cobalt silicide CoSi (P213, #198), Si-site In by RPBE (remark: not checked against measurements) → E_f − E_f,min for In sites, Co-rich limit bounded by zero native defect formation energy 0.00 eV, E_f − E_f,min for In sites, Si-rich limit bounded by zero native defect formation energy 0.00 eV, formation energy above that of the most favorable In site, for chemical potentials at the middle of their allowed range 0.00 eV